{"formula": "Bi2Pt2SrZr", "sg": "#160", "case": "+2.25% biaxial strain in the (0001) plane", "xc": "PBEsol", "E(ε) − E(0) [meV/atom]": 11.06, "average in-plane normal stress (+ tensile, − compressive) [GPa]": 3.141}
{"formula": "MoSSe", "case": "free-standing 2D crystal, +1% biaxial strain in its plane", "xc": "Stillinger-Weber (force field)", "E(ε) − E(0) [meV/atom]": 2.326, "mean in-plane 2D stress (positive = tensile) [N/m]": 1.213}
{"formula": "HfMoS4", "case": "free-standing 2D crystal, +2.25% biaxial strain in its plane", "xc": "PBEsol", "E(ε) − E(0) [meV/atom]": 12.85, "mean in-plane 2D stress (positive = tensile) [N/m]": 2.893}
{"formula": "MoS4W", "case": "free-standing 2D crystal, -1.5% biaxial strain in its plane", "xc": "GFN1-xTB (tight binding)", "E(ε) − E(0) [meV/atom]": 5.332, "mean in-plane 2D stress (positive = tensile) [N/m]": -1.949}
{"formula": "GaAlN2", "sg": "P3m1", "case": "-2.4% biaxial strain in the (11-20) plane, other dimensions held", "xc": "PBE", "E(ε) − E(0) [meV/atom]": 18.59, "average in-plane normal stress (+ tensile, − compressive) [GPa]": -11.57}
{"formula": "AlN4Sc2Y", "sg": "#8", "case": "+2% biaxial strain in the (001) plane", "xc": "SevenNet-l3i5 (machine-learned potential)", "E(ε) − E(0) [meV/atom]": 9.740, "average in-plane normal stress (+ tensile, − compressive) [GPa]": 6.248}
{"formula": "Nb2O8TaV", "sg": "#10", "case": "-1% uniaxial strain along [100]", "xc": "MACE-MPA-0 (machine-learned potential)", "E(ε) − E(0) [meV/atom]": 0.369, "σ_uniaxial (tensile > 0) [GPa]": -0.952}
{"formula": "MgSeTeZn", "sg": "#25", "case": "+1% biaxial strain in the (001) plane", "xc": "PET-OMat-S (machine-learned potential)", "E(ε) − E(0) [meV/atom]": 0.926, "average in-plane normal stress (+ tensile, − compressive) [GPa]": 0.513}
{"formula": "GaInO3", "sg": "#161", "case": "+4.5% uniaxial strain along [0001], other dimensions held", "xc": "MACE-MPA-0 (machine-learned potential)", "E(ε) − E(0) [meV/atom]": 15.62, "σ_uniaxial (tensile > 0) [GPa]": 9.342}
{"formula": "Pb3S2Se", "sg": "#164", "case": "+1.5% uniaxial strain along [11-20]", "xc": "MACE-MPA-0 (machine-learned potential)", "E(ε) − E(0) [meV/atom]": 0.948, "σ_uniaxial (tensile > 0) [GPa]": 0.722}
{"formula": "N2ScY", "sg": "#12", "case": "+0.8% uniaxial strain along [100]", "xc": "SevenNet-0 (machine-learned potential)", "E(ε) − E(0) [meV/atom]": 0.689, "σ_uniaxial (tensile > 0) [GPa]": 2.099}
{"formula": "CoFePt2", "sg": "#65", "case": "+4.5% shear strain between [001] and [010]", "xc": "EAM (force field)", "E(ε) − E(0) [meV/atom]": 7.540, "shear stress τ [GPa]": 4.180}